Simulation summary

AlGa2PAs2 [I-4m2], +3% uniaxial strain along [100], other dimensions held; SevenNet-l3i5 (machine-learned potential); E_strain 7.347 meV atom⁻¹; axial stress under uniaxial loading (tensile positive) 3.431 GPa
TiNbRu3Ga [Amm2], -3% uniaxial strain along [001]; HSE06 hybrid DFT; electronic density of states near the Fermi level (within about 0.2 eV) 0.106 states/eV per atom; E_strain 13.70 meV atom⁻¹; axial stress under uniaxial loading (tensile positive) -10.13 GPa